Task: estimate the PBEsol result for hexagonal SnMgNa₂ [P6₃/mmc] ([0001] axis strained by +2%, remaining dimensions unchanged).
Answer: calculated band gap 0.00 eV

Task: estimate the WC result for tetragonal V₅B₂Si [I4/mcm].
Answer: density of states within about 0.4 eV of the Fermi level 0.483 states/eV per atom

Q: What does MACE-MPA-0 (machine-learned potential) give for orthorhombic NbTaCs₂O₆ [Pmm2]?
A: The volume is 19.1 Å³ per atom.

Task: estimate the r²SCAN result for cubic AlN [F4̄3m] (-2% [001] uniaxial strain).
Answer: energy relative to the unstrained cell 2.444 meV/atom and uniaxial stress, positive in tension -3.632 GPa

Task: estimate the RPBE result for a sheet of CdF₂ (uniaxial Δa/a_0 = +3.2% at fixed transverse dimensions, with a the shortest lattice vector).
Answer: energy relative to the unstrained cell 5.093 meV/atom and uniaxial stress, positive in tension 1.314 N/m

Task: estimate the AM05+U result for tetragonal NbFeBa₂O₆ [P4/mmm] ([001] axis strained by +3.6%, remaining dimensions unchanged) (remark: not the ground state).
Answer: density of states within about 0.2 eV of the Fermi level 0.040 states/eV per atom, spin polarisation near the Fermi level 22.35 % and largest spin moment on one atom 4.249 μB

Q: What does r2SCAN+rVV10 give for trigonal TaTi₅C₄ [P3m1]?
A: The density of states within about 0.2 eV of the Fermi level is 0.332 states/eV per atom, the spin polarisation near the Fermi level is 17.43 % and the largest spin moment on one atom is 0.413 μB.

Q: What does r²SCAN give for tetragonal Cu₃Ca₂O₄Cl₂ [I4/mmm] (remark: doubtful: it includes the strain energy of another functional's geometry)?
A: The formation energy is -1.69 eV per atom.

Q: What does HSE06@PBE give for rhombohedral K₂ClBr [R3̄m]?
A: The calculated band gap is 5.71 eV.

Task: estimate the PBEsol result for TiMo [R-3m].
Answer: density 7.608 g/cm³, mean distance to the nearest neighbour 2.658 Å, lattice constant a 2.997 Å and mean distance from the Ti site to its 6 nearest neighbours 2.658 Å

Task: estimate the PBE result for matlockite-type BaFCl.
Answer: calculated band gap 5.44 eV

Q: What does PBEsol give for orthorhombic VSe [Cmcm] (+1% equibiaxial strain in (001))?
A: The magnetic moment is 0.00 μB per atom.

Task: estimate the MACE-MPA-0 (machine-learned potential) result for trigonal CuCo₂Ti [P3m1].
Answer: bulk modulus 138 GPa

Task: estimate the PET-OMAD-S (machine-learned potential) result for rhombohedral Al₂AsSb [R3m].
Answer: volume 25.9 Å³ per atom

Q: What does PBEsol give for Ga3AlN2As2 [Cmm2] (+0.5% biaxial strain in the (001) plane)?
A: The density of states within about 0.2 eV of the Fermi level is 0.126 states/eV per atom, the energy relative to the unstrained cell is 0.247 meV/atom and the mean in-plane stress, positive in tension is 0.662 GPa.

Q: What does MACE-MPA-0 (machine-learned potential) give for trigonal PtCuS₂ [P3̄m1]?
A: The lowest optical phonon at the zone centre (negative if imaginary) is -64.56 cm⁻¹.